Simulation summary

Ti2GeAsTe2 (space group P-4m2), on the lattice of Ti2SiAsTe2 by rVV10 => calculated bandgap 0.00 eV
Ti$_{3}$GaC$_{2}$ MAX phase by MS-B86bl => cell volume per atom 12.6 Å³ per atom
rhombohedral Pb$_{4}$GeSe$_{2}$Te$_{3}$ (space group R3m, No. 160) by r2SCAN0 => calculated minimum direct band gap 1.567 eV
rhombohedral Ba$_{3}$Ta$_{2}$O$_{8}$ (space group R$\bar{3}$m, No. 166) by GGA-PBEsol => second-order elastic constant C$_{44}$ 19.91 GPa, maximum zone-centre phonon frequency ω$_{max}$ of the modelled cell 868.0 cm-1, Poisson's ratio (Hill) 0.348, v$_{L}$ (polycrystal) 4.023 km/s, transverse acoustic velocity v$_{T}$ in polycrystalline form 1.944 km/s, θ$_{D}$^el 252.7 K